Calculated properties

Formula, Case, Method, Remark, Shortest bond length Pt-Pt [Å], Longest bond length Pt-Pt [Å], Bond length Pt-C (to the adsorbate) [Å]
"O-covered Pt(111) (0.25 ML, fcc sites, 2×2)", "surface Pt atom (bonded to 9 Pt, and to C of the adsorbate; 1.1 Å below the adsorbate-free surface's top heavy atom) beside the adsorbed product of the step Ru(dmbd)(CO)3 → Ru(dmbd)(CO)2* + CO* (dmbd = 2,3-dimethylbutadiene), coverage 0.94 per nm²", r2SCAN+rVV10, the program warned about the relaxation's electronic state; the product may have lower forms, 2.78, 2.87, 1.84